formula  space group  theory  optical dielectric constant (real part, 633 nm)  ε″(633 nm)
Ni2SnBi  Pmmn  r2SCAN  -5.7  16